Simulation summary

According to r2SCAN meta-GGA, an O atom (bonded to 4 In at 2.18 to 2.38 Å) in a-In-Ga-O (cation ratio In:Ga = 2:1) (defect-free, quenched sample 4) (remark: such values missed their lab check; a learned potential made the glass) has a ¹⁷O quadrupole coupling C_Q (eQV_zz/h) of -3.04 MHz and a ηQ of 0.66.
At the r²SCAN on HSE06 geometries level, F on O's site next to a vacancy of O in hexagonal La2O3 (space group P-3m1) (charge -1, spin 1, on the O site with 6 La at a mean 2.73 Å and the O site with 4 La at a mean 2.39 Å, about Cs symmetry, nucleus: La with 7 O at 2.36 to 2.78 Å, 5.37 Å from the atom with the most spin, mean of 2 alike) (remark: hardly checked against measurements for such a metal; the orbital term is left out, and may be large; the isotropic part lacks core polarization) shows an isotropic hyperfine constant a_iso of ¹³⁹La of -8.85 MHz and an anisotropic ¹³⁹La hyperfine coupling constant b (A∥ = a + 2b) of 0.66 MHz.